Computed values

The etch reaction CoCl2(s) + 2 NH3(g) → CoCl2(NH3)2(g) of crystalline CoCl₂ [R-3m] was studied in HSE06-D3(BJ)//r2SCAN+rVV10 (remark: only r2SCAN+rVV10 has a lab check's verdict; another spin state is close in energy), where its overall reaction energy per atom removed equals 0.04 eV.
The reaction Hf* + 4 Cl* + 3 CH3OH(g) → Hf vacancy + HfCl(OCH3)3(g) + 3 HCl(g) at a top Hf atom (originally bonded to 4 O and 3 Cl) on chlorinated monoclinic HfO2(-111), with 9.2 Cl per nm² (1.31 nm² cell) was studied in ωB97M-V//r2SCAN+rVV10 (remark: r2SCAN+rVV10 missed its lab check on which materials etch; includes the strain of a crowded layer; may include a rearrangement of the surface), where its overall reaction energy per atom removed equals 2.31 eV.
Within ωB97M-V//r2SCAN+rVV10, the reaction Ga* + 3 F* + pyridine(g) → Ga vacancy + GaF3(py)(g) (py = pyridine) at a top Ga atom (originally bonded to 3 F and 2 O) on fluorine-passivated β-Ga₂O₃(010) with 11.6 fluorine atoms per nm² (1.37 nm² slab cell) (remark: not checked against measurements; the surface is metastable, as it has a lower form) is found to have an overall reaction energy per atom removed of 3.11 eV.
The reaction Hf* + 4 F* + SiI4(g) → Hf vacancy + HfF3I(g) + SiFI3(g) at a top Hf atom (originally bonded to 6 F) on amorphous HfF₄ (a-HfF₄) (1.39 nm² slab cell) was studied in rev-vdW-DF2//r2SCAN+rVV10 (remark: r2SCAN+rVV10 missed its lab check on which materials etch; one site of one small amorphous model), where its overall reaction energy per atom removed equals 2.09 eV.